Simulation summary

[PBEsol] polar orthorhombic HfO₂ (space group 29) with cation-site Be at 3.12% and compensating O vacancies on 1.56% of the O sublattice, epitaxial constraint: polar phase (111), biaxial strain +2%, orientation of lowest energy for this phase, 1 SQS, Hf₃₁BeO₆₃ (remark: not checked against measurements): energy relative to the polar Pca21 film = 0.0 meV per formula unit
[HSE06 on r2SCAN+rVV10 geometries] Al-substituted Pbca HfO₂ (antipolar orthorhombic), Al/(all cations) = 12.5%, compensating O vacancy site fraction = 3.12%, epitaxial constraint: polar phase (111), biaxial strain 0%, orientation of lowest energy for this phase, 1 SQS, Hf₂₈Al₄O₆₂ (remark: not checked against measurements; a more distorted form of the stress-free polar phase is lower): energy relative to the polar Pca21 film = 15.2 meV per formula unit
[r2SCAN] La,Nb co-doped antipolar orthorhombic Pbca HfO₂ with 6.25% La and 6.25% Nb on the cation sites, epitaxial constraint: polar phase (001), biaxial strain -2%, orientation of lowest energy for this phase, 1 SQS, Hf₂₈La₂Nb₂O₆₄ (remark: not checked against measurements): energy relative to the polar Pca21 film = -39.5 meV per formula unit